{"compound": "m-zirconia", "system": "Nb–O defect pair (Nb_Zr–O_i), charge 0, spin 1/2, about C1 symmetry, nucleus: Nb with 7 O at 1.92 to 2.39 Å, part of the defect, 3.72 Å from the atom with the most spin", "method": "hybrid DFT (HSE06)", "remark": "transition-metal guests' couplings missed their lab check; this charge is never the stable one", "isotropic ⁹³Nb hyperfine coupling a [MHz]": -0.04, "axial ⁹³Nb hyperfine coupling b (A∥ = a + 2b) [MHz]": 0.33}
{"compound": "periclase (magnesium oxide)", "system": "Nb substituting for Mg (Nb_Mg), charge +2, spin 1/2, about D4h symmetry, nucleus: Nb with 6 O at 2.00 to 2.09 Å, part of the defect and with the most spin", "method": "r²SCAN on HSE06 geometries", "remark": "transition-metal guests' couplings missed their lab check; much of the isotropic part may be the PAW potential's error; the PAW potential put a test molecule's isotropic part far off; the orbital term is left out, and may be large; in a test radical the isotropic part was over 25% off the all-electron value", "isotropic ⁹³Nb hyperfine coupling a [MHz]": -271}